zinc aluminate spinel by DFT (PBEsol) => min. optical phonon freq. at Γ (imag. as negative) 187.9 1/cm, average lattice thermal conductivity at 300 K 27.95 W/mK, mean phonon thermal conductivity κph at 300 K, excluding phonon-isotope scattering 28.71 W/mK; vs measured: thermal conductivity = 27.3 W/(m K) (ceramic, 97.0% dense, xenon flash)
tetragonal lead titanate by GW (G₀W₀@PBE) => calculated band-gap energy 3.6 eV